Simulation summary

YRh₂B₂C (space group I4/mmm)
functional: r2SCAN
Drude plasma energy: 4.7 eV
⟨v_F²⟩^(1/2): 0.55 ×10⁶ m/s
N(EF) for both spins: 0.34 per eV per atom
EPC constant λ: 0.39
transport e-ph coupling strength (λtr): 0.41
median phonon energy weighted by α_tr²F(ω)/ω: 20 meV